Simulation summary

DFT (r2SCAN) run on rhombohedral Gd2CO (space group R-3m, #166) finished: volume per atom = 16.0 Å³/atom